DFT results

crystal  symmetry  system  functional  remark  result
hexagonal HfMoN₂(112̄0) slab  P6̄m2  5.9 Å film  DFT-r2SCAN  -  E_vac − EF 4.01 eV
cubic IrMgNbNi  F4̄3m  substitutional Ag impurity at the Ir site (AgIr), 1 in 8  MS-B86bl  doubtful: it includes the strain energy of another functional's geometry  ΔE_sub 1.64 eV
cubic Rh₇W  Fm3̄m  neutral vacancy on the Rh sublattice (VRh) (next to 12 Rh), 32-atom cell, Rh-rich  PET-OMAD-S (machine-learned potential)  -  formation enthalpy 1.83 eV
triclinic ClCuI(100) slab  P1̄  8.1 Å film  DFT-PBEsol  -  specific surface energy 0.26 J/m²
trigonal Ge₃Si₄Sn₅  P3m1  substitutional Al impurity at the Ge site (AlGe) (site 1 of 3), 1 in 9  DFT-PBEsol  -  calculated HOMO-LUMO gap 0.000 eV
orthorhombic AgAuCuGa₂  Fmm2  -  DFT-r2SCAN  -  ρ_calc 10.63 g/cm³; avg. NN distance rNN 2.570 angstrom; mean bond length at the Ag site for 10-fold coordination 2.799 angstrom; mean bond length at the Au site for 10-fold coordination 2.800 angstrom
triclinic Al₃InN₄O₄Zn₄  P1  -  DFT-r2SCAN  -  calculated bandgap 2.02 eV
tetragonal AlGa₂InP₄  P4̄2m  -  WC  doubtful: it includes the strain energy of another functional's geometry  formation enthalpy -0.39 eV atom⁻¹
orthorhombic Pt₂Ti(010) slab  Immm  11.3 Å film  r²SCAN+SOC  -  E_vac − EF 4.55 eV
BaPt4Ge12  Im-3  Ag substituting for Pt, 1 in 8  optB88-vdW  doubtful: it includes the strain energy of another functional's geometry  ΔE_sub 1.68 eV
monoclinic OSi₁₀Sr₁₀  C2/m  -  rev-vdW-DF2  -  density of states N(E) averaged over approximately EF ± 0.4 eV 0.316 states/eV per atom
trigonal BiSb₅Te₉  P3m1  neutral vacancy on the Te sublattice (VTe) (site 9 of 9), 45-atom cell  DFT (LDA)  -  calculated widest gap in the density of states around EF 0.294 eV; calculated HOMO-LUMO gap 0.294 eV
tetragonal MoTa  P4/nmm  neutral vacancy on the Mo sublattice (VMo) (14-fold site), 32-atom cell  DFT-r2SCAN  -  density of states N(E) averaged over approximately EF ± 0.4 eV 0.780 states/eV per atom
triclinic Be₄BiP₆SbSn₄  P1  -  DFT-HSE06  -  mean bond length at the Bi site for 2-fold coordination 2.482 angstrom
tetragonal Cu₄MnS₅(100) slab  I4̄  4.0 Å film  DFT-PBEsol  -  magnetization M 0.17 μB/atom
orthorhombic Bi₂S₃Sb₂Se₃  Pmc2₁  two-dimensional crystal, 1 layer  rev-vdW-DF2  doubtful  EA 4.81 eV
monoclinic Cd₂S₃SeZn₂  P2  neutral vacancy on the Se sublattice (VSe), 32-atom cell  DFT-r2SCAN  -  average outward displacement of the defect's nearest neighbors -0.250 angstrom; largest displacement of a host atom 0.771 angstrom
orthorhombic GaIn₂Sb₃  Imm2  -  PET-OMat-S (machine-learned potential)  -  bulk modulus B 38 GPa
rhombohedral GeSe  R3̄m  two-dimensional crystal, 1 layer  r²SCAN+rVV10  -  direction-averaged hole mass mh (harmonic mean) 1.736 mₑ
rhombohedral Ba₃O₉W₂  R3̄c  substitutional Rb impurity at the Ba site (RbBa), 1 in 6  optB86b-vdW  doubtful: it includes the strain energy of another functional's geometry  ΔE_sub 4.93 eV
brownmillerite-type Al₂Ca₂O₅  -  substitutional Rh impurity at the Al site (RhAl) (4-fold site), 1 in 8  r²SCAN+D3(BJ)-ATM  -  net spin magnetisation per cell 2 μB; largest single-site spin moment (m_max) 1.119 μB
AlGaS2I2  Pc  -  DFT (LDA)  -  direction-averaged hole mass mh (harmonic mean) 0.792 mₑ
cubic CuRh₂Zr  Fm3̄m  neutral vacancy on the Cu sublattice (VCu), 32-atom cell  HSE03  -  density of states N(E) averaged over approximately EF ± 0.4 eV 0.481 states/eV per atom
LiLa2FeO6  R-3  -  PBEsol+U  not the ground state  largest single-site spin moment (m_max) 2.843 μB